| Formula | Space group | Case | Functional | Remark | Result |
|---|---|---|---|---|---|
| ZrAl3-type Pd3In | I4/mmm | +2% (100) biaxial strain | optB86b-vdW | doubtful: the average over energy may be far from the value at the Fermi level itself, and can even change the other way | electronic DOS in a window of about ±0.2 eV centered on the Fermi energy 0.461 states/eV per atom |
| rhombohedral AGSe | R-3m | - | DFT (PBEsol) | - | electronic DOS in a window of about ±0.2 eV centered on the Fermi energy 0.055 states/eV per atom |
| tetragonal BaZn3Al | I4mm | - | optPBE-vdW | - | electronic DOS in a window of about ±0.2 eV centered on the Fermi energy 0.615 states/eV per atom |
| orthorhombic Ti3Pt2PdGa2Al | Amm2 | - | AM05 | doubtful: the average over energy may be far from the value at the Fermi level itself, and can even change the other way | electronic DOS in a window of about ±0.2 eV centered on the Fermi energy 0.624 states/eV per atom |
| trigonal Mo2S3Te | P3m1 | - | rVV10 | - | electronic DOS in a window of about ±0.2 eV centered on the Fermi energy 0.401 states/eV per atom |
| orthorhombic Ti3NbN2 | Imm2 | - | DFT (r2SCAN) | doubtful: the average over energy may be far from the value at the Fermi level itself, and can even change the other way | electronic DOS in a window of about ±0.2 eV centered on the Fermi energy 0.512 states/eV per atom |
| hexagonal TiPdS2 | P-6m2 | - | hybrid DFT (HSE06) | - | electronic DOS in a window of about ±0.2 eV centered on the Fermi energy 0.698 states/eV per atom; Fermi-surface average of v_F 2.731 10⁵ m/s |
| tetragonal ScInBiO2 | I4mm | +1.2% (001) biaxial strain | revTPSS | - | electronic DOS in a window of about ±0.2 eV centered on the Fermi energy 0.216 states/eV per atom |
| Ti2IrAg | P4/mmm | on the lattice of Sc2IrAg | HISS+SOC | - | electronic DOS in a window of about ±0.2 eV centered on the Fermi energy 0.279 states/eV per atom; Fermi-surface average of v_F 2.708 10⁵ m/s |
| trigonal ZrPdTe4 | P-3m1 | - | PBEsol+SOC | - | electronic DOS in a window of about ±0.2 eV centered on the Fermi energy 0.414 states/eV per atom |
| trigonal Ti3VC2Sb2 | P3m1 | - | MS1 | - | electronic DOS in a window of about ±0.2 eV centered on the Fermi energy 0.466 states/eV per atom |
| cubic Nb6ReAl | Pm-3 | - | DFT (PBEsol) | - | electronic DOS in a window of about ±0.2 eV centered on the Fermi energy 0.675 states/eV per atom; Hill shear modulus 79.57 GPa; VRH Young's modulus 211.1 GPa; elastic tensor component C11 368.7 GPa; elastic tensor component C12 119.2 GPa; elastic tensor component C44 58.43 GPa |